Computed values

According to rev-vdW-DF2//r2SCAN+rVV10, the reaction O(surface) + 1/2 S2(g) → S(surface) + 1/2 O2(g) on initially bare bixbyite Y2O3(111), after replacing 9.3 O per nm² by S (1.94 nm² cell) (remark: not checked against measurements; a rebuilt layer, which a real surface needn't reach) has a cumulative average reaction energy up to this coverage, starting from zero of 1.90 eV. According to ωB97M-V//ωB97X-D3(BJ), the gas-phase ligand exchange Co(Me-amd)2 + AlCl3 → Co(Me-amd)Cl + Al(Me-amd)Cl2 (Me-amd: N,N'-dimethylacetamidinate) (remark: not checked against measurements) has a ΔH of reaction at 298 K of -106.0 kJ mol⁻¹, a Δ_rG(100 °C, 1 bar) of -111.6 kJ mol⁻¹, a Δ_rG(200 °C, 1 bar) of -112.5 kJ mol⁻¹, a Δ_rG(300 °C, 1 bar) of -113.2 kJ mol⁻¹ and a Δ_rG(400 °C, 1 bar) of -113.9 kJ mol⁻¹. According to r2SCAN+rVV10//rev-vdW-DF2, the reaction AlH(Cp)* → AlH* + (Cp)* on Al/Ru-terminated RuAl(110) (remark: this method puts whole depositions too far uphill; an adsorbate's ring lies on the surface, and has nearly left its metal; the slab's lower magnetic state isn't used) has a reaction energy with each species adsorbed separately of -0.16 eV. According to rev-vdW-DF2, the dissociation of adsorbed Ni(NO) into adsorbed Ni and adsorbed NO on the Al-terminated NiAl(100) surface has a r(Ni···N) of the scissile bond in the transition structure of 2.36 Å, an imaginary frequency of the transition state (magnitude, rigid slab) of 127 cm^-1, a Bader charge on the adsorbate in the transition state (net) of -2.54 e and an E_ZPE(TS) − E_ZPE(IS) of -0.06 eV. At the DD-PBE0 on HSE06 geometries level, Co on Hf's site in HfSiO4 (I41/amd) (charge -2, spin 3/2, about Cs symmetry, nucleus: Hf with 8 O at 2.04 to 2.33 Å, 3.5 Å from the atom with the most spin) shows an atomic spin population (Voronoi partitioning) of 0.001 electrons. According to LDA, perovskite SrZrO3 with 1 Sr for Zr and 1 O vacancy in 8 formula units (lowest arrangement found, stress-free, space group P1, pseudocubic axes a ≤ b ≤ c) (remark: the same calculation in PBEsol on the r2SCAN+rVV10 structure missed its lab check) has an a-axis high-frequency permittivity ε_∞ of 4.49, an ε_∞ along b of 4.49 and a c-axis electronic dielectric constant of 4.45. At the DD-r2SCAN level, a pair made of Ti substituting for Hf and a N interstitial defect (Ti_Hf–N_i) in monoclinic hafnium oxide (net spin 1 μB at charge 0 and 0 μB at charge -1) (remark: one charge is never the lowest (negative U); such barriers missed their lab check, and real ones can be far lower) shows a classical barrier to electron trapping by the defect in charge state 0, from configuration-coordinate curves of 0.73 eV and an E_b (Marcus), electron capture, q = 0 of 0.63 eV. According to B2GP-PLYP-D3(BJ)//ωB97X-D3(BJ), the gas-phase dissociative ionization e⁻ + Se(NH2)(NEt2) → Se(NEt2)⁺ + NH2 + 2 e⁻ (remark: not checked against measurements) has a thermochemical threshold at 0 K of 9.51 eV.